{"formula": "orthorhombic SnPbCa2Po3Te", "sg": "Pmmm", "case": "start: HSE06", "xc": "G₀W₀@HSE06 with spin-orbit coupling", "G₀W₀ margin of the topological class [eV]": 0.21, "signed inversion gap at the G0W0 level (negative when bands are inverted) [eV]": -0.21, "lasting inversion energy from one-shot GW [eV]": -0.21}
{"formula": "rhombohedral In2Sb2S", "sg": "R-3m", "case": "start: HSE06", "xc": "G₀W₀@HSE06 with spin-orbit coupling", "G₀W₀ margin of the topological class [eV]": 0.24, "signed inversion gap at the G0W0 level (negative when bands are inverted) [eV]": -0.76, "lasting inversion energy from one-shot GW [eV]": -0.24}
{"formula": "rhombohedral BiLiPo2", "sg": "R-3m", "case": "start: HSE06", "xc": "G₀W₀@HSE06 with spin-orbit coupling", "G₀W₀ margin of the topological class [eV]": 0.24}
{"formula": "monoclinic SbAs", "sg": "C2/m", "case": "start: r²SCAN", "xc": "G0W0's levels and their symmetry (from r2SCAN, with HSE06's spin-orbit coupling)", "G₀W₀ margin of the topological class [eV]": 0.28, "signed inversion gap at the G0W0 level (negative when bands are inverted) [eV]": -0.28}
{"formula": "MgSnSb2", "sg": "R3m", "case": "start: HSE06", "xc": "G₀W₀@HSE06 with spin-orbit coupling", "G₀W₀ margin of the topological class [eV]": 0.19}
{"formula": "rhombohedral Bi2PoTeSe", "sg": "R-3m", "case": "start: HSE06", "xc": "G₀W₀@HSE06 with spin-orbit coupling", "G₀W₀ margin of the topological class [eV]": 0.05, "signed inversion gap at the G0W0 level (negative when bands are inverted) [eV]": -1.35, "lasting inversion energy from one-shot GW [eV]": -0.05}
{"formula": "orthorhombic Bi2Cd2LiNa3O", "sg": "Immm", "case": "start: HSE06", "xc": "G₀W₀@HSE06 with spin-orbit coupling", "G₀W₀ margin of the topological class [eV]": 0.31, "signed inversion gap at the G0W0 level (negative when bands are inverted) [eV]": -0.31, "lasting inversion energy from one-shot GW [eV]": -0.31}
{"formula": "rhombohedral InSbTe2", "sg": "R-3m", "case": "start: HSE06", "xc": "G₀W₀@HSE06 with spin-orbit coupling", "G₀W₀ margin of the topological class [eV]": 0.48, "signed inversion gap at the G0W0 level (negative when bands are inverted) [eV]": 0.48, "lasting inversion energy from one-shot GW [eV]": 0.48}
{"formula": "tetragonal SnPb2CaTe2Se2", "sg": "P4/mmm", "case": "start: HSE06", "xc": "G₀W₀@HSE06 with spin-orbit coupling", "G₀W₀ margin of the topological class [eV]": 0.26, "signed inversion gap at the G0W0 level (negative when bands are inverted) [eV]": -0.55, "lasting inversion energy from one-shot GW [eV]": -0.26}
{"formula": "trigonal HgSe", "sg": "P-3m1", "case": "start: HSE06", "xc": "G₀W₀@HSE06 with spin-orbit coupling", "G₀W₀ margin of the topological class [eV]": 0.20, "signed inversion gap at the G0W0 level (negative when bands are inverted) [eV]": 0.20, "lasting inversion energy from one-shot GW [eV]": 0.20}
{"formula": "LiGa3GeBiSb", "sg": "P3m1", "case": "start: HSE06", "xc": "G₀W₀@HSE06 with spin-orbit coupling", "G₀W₀ margin of the topological class [eV]": 0.02, "signed inversion gap at the G0W0 level (negative when bands are inverted) [eV]": -0.02, "lasting inversion energy from one-shot GW [eV]": -0.02}
{"formula": "trigonal SnZn2As2Te", "sg": "P3m1", "case": "start: HSE06", "xc": "G₀W₀@HSE06 with spin-orbit coupling", "G₀W₀ margin of the topological class [eV]": 0.05, "signed inversion gap at the G0W0 level (negative when bands are inverted) [eV]": -0.05, "lasting inversion energy from one-shot GW [eV]": -0.05}
{"formula": "orthorhombic Ge2Te", "sg": "Cmcm", "case": "start: HSE06", "xc": "G₀W₀@HSE06 with spin-orbit coupling", "G₀W₀ margin of the topological class [eV]": 0.56, "signed inversion gap at the G0W0 level (negative when bands are inverted) [eV]": -0.56, "lasting inversion energy from one-shot GW [eV]": -0.56}
{"formula": "RbCdInBi2", "sg": "P21/m", "case": "start: HSE06", "xc": "G₀W₀@HSE06 with spin-orbit coupling", "G₀W₀ margin of the topological class [eV]": 0.14, "signed inversion gap at the G0W0 level (negative when bands are inverted) [eV]": -0.14, "lasting inversion energy from one-shot GW [eV]": -0.14}
{"formula": "orthorhombic HfTe2Se3", "sg": "Cmcm", "case": "start: HSE06", "xc": "G₀W₀@HSE06 with spin-orbit coupling", "G₀W₀ margin of the topological class [eV]": 0.44, "signed inversion gap at the G0W0 level (negative when bands are inverted) [eV]": 0.44, "lasting inversion energy from one-shot GW [eV]": 0.44}
{"formula": "hexagonal Bi2Ge2Te5", "case": "start: r²SCAN", "xc": "G0W0's levels and their symmetry (from r2SCAN, with HSE06's spin-orbit coupling)", "G₀W₀ margin of the topological class [eV]": 0.06, "signed inversion gap at the G0W0 level (negative when bands are inverted) [eV]": -0.10}
{"formula": "rhombohedral TlSbTe2", "sg": "R-3m", "case": "start: HSE06", "xc": "G₀W₀@HSE06 with spin-orbit coupling", "G₀W₀ margin of the topological class [eV]": 0.27}
{"formula": "rhombohedral Sn3Li2S4", "sg": "R-3m", "case": "start: HSE06", "xc": "G₀W₀@HSE06 with spin-orbit coupling", "G₀W₀ margin of the topological class [eV]": 0.12, "signed inversion gap at the G0W0 level (negative when bands are inverted) [eV]": -1.04, "lasting inversion energy from one-shot GW [eV]": -0.12}
{"formula": "rhombohedral InGeTe", "sg": "R-3m", "case": "start: HSE06", "xc": "G₀W₀@HSE06 with spin-orbit coupling", "G₀W₀ margin of the topological class [eV]": 0.05, "signed inversion gap at the G0W0 level (negative when bands are inverted) [eV]": -0.05, "lasting inversion energy from one-shot GW [eV]": -0.05}
{"formula": "cubic CdLi2Ge", "sg": "F-43m", "case": "start: HSE06", "xc": "G₀W₀@HSE06 with spin-orbit coupling", "G₀W₀ margin of the topological class [eV]": 0.19, "signed inversion gap at the G0W0 level (negative when bands are inverted) [eV]": 0.19}
{"formula": "CaAuBi", "sg": "F-43m", "case": "start: HSE06", "xc": "G₀W₀@HSE06 with spin-orbit coupling", "G₀W₀ margin of the topological class [eV]": 1.92, "signed inversion gap at the G0W0 level (negative when bands are inverted) [eV]": -2.46, "lasting inversion energy from one-shot GW [eV]": -1.92}
{"formula": "cubic Sn7GaLi", "sg": "P-43m", "case": "start: HSE06", "xc": "G₀W₀@HSE06 with spin-orbit coupling", "G₀W₀ margin of the topological class [eV]": 0.37, "signed inversion gap at the G0W0 level (negative when bands are inverted) [eV]": -0.37, "lasting inversion energy from one-shot GW [eV]": -0.37}
{"formula": "NaCdBi", "sg": "Pnma", "case": "start: HSE06", "xc": "G₀W₀@HSE06 with spin-orbit coupling", "G₀W₀ margin of the topological class [eV]": 1.01, "signed inversion gap at the G0W0 level (negative when bands are inverted) [eV]": -1.01, "lasting inversion energy from one-shot GW [eV]": -1.01}
{"formula": "CdIn2SnAs4", "sg": "I-42m", "case": "start: r²SCAN", "xc": "G0W0's levels and their symmetry (from r2SCAN, with HSE06's spin-orbit coupling)", "G₀W₀ margin of the topological class [eV]": 0.16, "signed inversion gap at the G0W0 level (negative when bands are inverted) [eV]": 0.16}
{"formula": "tetragonal WSi", "sg": "P4/nmm", "case": "start: HSE06", "xc": "G₀W₀@HSE06 with spin-orbit coupling", "G₀W₀ margin of the topological class [eV]": 0.40, "signed inversion gap at the G0W0 level (negative when bands are inverted) [eV]": -0.61, "lasting inversion energy from one-shot GW [eV]": 0.00}
{"formula": "tetragonal In2BeGeSb4", "sg": "I-4", "case": "start: HSE06", "xc": "G₀W₀@HSE06 with spin-orbit coupling", "G₀W₀ margin of the topological class [eV]": 0.60, "signed inversion gap at the G0W0 level (negative when bands are inverted) [eV]": 0.60}